V4NiPd [Cmmm, orthorhombic]
functional: WC
electronic density of states near the Fermi level (within about 0.2 eV): 1.039 states/eV per atom

Sr2MnSeO6 [I4/m, tetragonal]
functional: optB88-vdW+U
remark: not the ground state
electronic density of states near the Fermi level (within about 0.4 eV): 0.091 states/eV per atom
spin polarization near the Fermi level: 35.98 %
largest single-site spin moment (m_max): 3.247 μB

ZrHf2S2Se4 [P-3m1, trigonal]
functional: optB88-vdW
remark: without LO-TO splitting
highest-frequency Γ mode without LO–TO splitting: 302 1/cm

CoNiCuAl2 [P3m1, trigonal], strained +3% in shear between [0001] and [1-100]
functional: DFT-PBEsol
remark: without LO-TO splitting
highest-frequency Γ mode without LO–TO splitting: 412 1/cm

P4SeS [P-1]
functional: rVV10
remark: without LO-TO splitting
highest-frequency Γ mode without LO–TO splitting: 483 1/cm

ScPtP [F-43m, cubic]
functional: DFT-HSE06
electron effective mass: 0.10 m_e

TiPt5P [P4/mmm], on the lattice of ScPt5P
functional: DFT-PBEsol
electronic density of states near the Fermi level (within about 0.2 eV): 0.609 states/eV per atom

ordered ZnS0.5Te0.5 [R3m, rhombohedral], +2% biaxial strain parallel to (10-10)
functional: DFT-r2SCAN
atomic volume: 24.5 Å3/atom

AlCoMoNi [Pmmm, orthorhombic]
functional: DFT-PBEsol
remark: without LO-TO splitting
highest-frequency Γ mode without LO–TO splitting: 382 1/cm

MoAl5 [P6322]
functional: DFT-r2SCAN
elastic stiffness constant C33: 301.4 GPa
elastic stiffness constant C44: 115.5 GPa
Poisson's ratio (Voigt–Reuss–Hill average): 0.186
polycrystalline longitudinal elastic wave velocity vl: 8.077 km/s
vt (polycrystal): 5.018 km/s
elastic Debye temperature θD: 666.2 K

ordered GaTa0.5Nb0.5O4 [Cmmm, orthorhombic]
functional: DFT-PBEsol
vt (polycrystal): 3.803 km/s
elastic Debye temperature θD: 569.7 K

Au3NbSeS2Te [Cm, monoclinic]
functional: DFT-PBEsol
polycrystalline longitudinal elastic wave velocity vl: 2.959 km/s
vt (polycrystal): 1.650 km/s
elastic Debye temperature θD: 183.8 K

Ti3Pd2Zn [P4mm, tetragonal]
functional: DFT-r2SCAN
electronic density of states near the Fermi level (within about 0.2 eV): 0.658 states/eV per atom
spin polarization near the Fermi level: 4.50 %
largest single-site spin moment (m_max): 0.759 μB
polarization-averaged intraband plasma energy: 3.420 eV
intraband plasma energy for polarisation parallel to the basal plane: 3.699 eV
unscreened plasma frequency along c: 2.779 eV

D022 VAl3 [I4/mmm, tetragonal], +1% biaxial strain parallel to (110)
functional: DFT-HSE06
remark: without LO-TO splitting
highest-frequency Γ mode without LO–TO splitting: 404 1/cm

ordered In0.5Ga1.5SSe2 [Cm, monoclinic]
functional: DFT-PBEsol
electron effective mass: 0.21 m_e

CsBiS2 [R3m, rhombohedral]
functional: DFT-PBEsol
harmonic mean of the directional hole effective masses: 1.403 m_e
Voigt–Reuss–Hill shear modulus: 20.81 GPa
aggregate Young's modulus Y (VRH): 53.24 GPa
elastic stiffness constant C11: 65.30 GPa
elastic stiffness constant C12: 25.93 GPa

TaVIr2O8 [Immm]
functional: SCAN
remark: doubtful: it includes the strain energy of another functional's geometry
E_form: -1.92 eV/atom

Cs3La3S3Te2Se [Cm, monoclinic]
functional: HISS
remark: without LO-TO splitting
highest-frequency Γ mode without LO–TO splitting: 215 1/cm

ordered Mg0.25Cd0.75S0.5Se0.5 [R3m, rhombohedral], -2% biaxial strain parallel to (0001)
functional: DFT-PBEsol
lowest zone-center optical phonon frequency (negative if imaginary): 53.34 1/cm

CNH6F [R3m, rhombohedral], +1% biaxial strain parallel to (0001)
functional: rVV10
ΔE vs. the undeformed cell: 0.212 meV/atom
average in-plane stress (σxx + σyy)/2 (tensile > 0): 0.413 GPa

ZrNb3C3 [R3m]
functional: r2SCAN+SOC
electronic density of states near the Fermi level (within about 0.2 eV): 0.512 states/eV per atom

BiSb3Se6 [Pm, monoclinic]
functional: PET-OMat-S+D3(BJ) (machine-learned potential)
lowest zone-center optical phonon frequency (negative if imaginary): 49.02 1/cm

W3Ta4Mo5 [Imm2]
functional: EAM (force field)
Voigt–Reuss–Hill shear modulus: 108.7 GPa
aggregate Young's modulus Y (VRH): 284.6 GPa
maximum zone-centre phonon frequency ω_max of the modelled cell: 232.1 1/cm
formation energy referenced to the Fm-3m phases of WMo3 and WTa3: -50.85 meV/atom
Poisson's ratio (Voigt–Reuss–Hill average): 0.309
polycrystalline longitudinal elastic wave velocity vl: 5.154 km/s

V4C [I4_1/amd, tetragonal]
functional: DFT-PBEsol
electronic density of states near the Fermi level (within about 0.2 eV): 0.682 states/eV per atom
elastic stiffness constant C11: 436.9 GPa
elastic stiffness constant C12: 133.5 GPa
elastic stiffness constant C13: 142.5 GPa
elastic stiffness constant C33: 403.0 GPa
elastic stiffness constant C44: 101.4 GPa

HfSn2S4Se2 [Cm, monoclinic], +1.2% biaxial strain parallel to (001)
functional: r2SCAN+D3(BJ)
lowest zone-center optical phonon frequency (negative if imaginary): 44.56 1/cm

Mo2Al [I4/mmm, tetragonal]
functional: DFT (LDA)
E_form: -0.17 eV/atom

In2Al5Sb7 [R3m]
functional: MGGAC
harmonic mean of the directional hole effective masses: 0.291 m_e

LaPdZnGe2 [I-4m2, tetragonal], under biaxial strain of +2% in the (110) plane, other dimensions fixed
functional: DFT-r2SCAN
nearest-neighbor distance averaged over all atoms: 2.720 Å
shortest La–neighbor distance in the first coordination shell: 3.281 Å
first-shell La bond distance (max.): 3.462 Å

MoWB [Cmcm]
functional: PET-MAD-S 1.6 (machine-learned potential)
bulk modulus K: 234 GPa

Ba2CuNiO4 [C2/m, monoclinic]
functional: SCAN0
magnetic moment: 0.12 μB/atom

AlNbO4 [P2/c, monoclinic], +1% biaxial strain parallel to (100)
functional: DFT (LDA)
calculated bandgap energy: 2.94 eV

LaCuGa2 [R-3m, rhombohedral]
functional: HSE12s
atomic volume: 21.3 Å3/atom